DFT results

DFT (r2SCAN) run on InGaZnO4 in a low-density amorphous state at 4.75 g/cm³, Ga atom (neighbours O at 1.81, 1.84 and 1.85 Å; H at 1.82 Å; nearest metal Zn at 3.17 Å; 1.82 Å from the defect) with the most spin in its sphere at an O vacancy holding two H (charge +1; as H2; the missing O was bonded to 2 In, 1 Ga and 1 Zn; nearest metals Zn at 2.2 Å, Ga at 2.3 Å, In at 2.6 Å, In at 2.6 Å and Ga at 3.2 Å) (remark: a learned potential made the glass; this form is never the stable one in HSE06) finished: spin-up minus spin-down s-electron count in the atomic PAW sphere = 0.076 electrons, p-electron spin moment of the atom within its PAW sphere = 0.104 electrons, on-site d spin population (PAW sphere) = 0.010 electrons